DFT results

- Ca/Si co-substituted Al0.67Sc0.33N in the layered hexagonal phase, kept flat, with cation-site fractions of 2.08% and 2.08%, respectively, zero external stress, random alloy modelled by one Al30Sc16SiCaN48 SQS: HSE06 on r2SCAN+rVV10 geometries (remark: not checked against measurements) VBM position with the wurtzite VBM as zero, anion-aligned 1.22 eV, ΔE_c relative to wurtzite (anion-aligned) -0.65 eV